Calculations on perovskite SrZrO3 with 1 Y for Zr and 1 Ta for Zr in 8 formula units (lowest arrangement found, stress-free, space group P-1, pseudocubic axes a ≤ b ≤ c) with PBEsol on r2SCAN+rVV10 geometries (remark: not checked against measurements) yield a site-averaged aa component of the Sr Born effective charge tensor of 2.45 e, an average Born effective charge of Sr along the b axis of 2.49 e, a Born effective charge along c averaged over all Sr ions of 2.55 e, a site-averaged aa component of the Zr Born effective charge tensor of 5.90 e, an average Born effective charge of Zr along the b axis of 5.88 e and a Born effective charge along c averaged over all Zr ions of 5.91 e.
Calculations on (La, Na) co-doped Ruddlesden-Popper Sr5Ti4O13 (2 La and 2 Na on Sr sites per 2 formula units) (lowest arrangement found, stress-free, space group P1, the ideal Ruddlesden-Popper cell's axes a ≤ b) with PBEsol on r2SCAN+rVV10 geometries (remark: not checked against measurements; its symmetry isn't settled) yield a site-averaged aa component of the Sr Born effective charge tensor of 2.48 e, an average Born effective charge of Sr along the b axis of 2.48 e, a Born effective charge along c averaged over all Sr ions of 2.70 e, a site-averaged aa component of the Ti Born effective charge tensor of 6.70 e, an average Born effective charge of Ti along the b axis of 6.69 e and a Born effective charge along c averaged over all Ti ions of 5.49 e.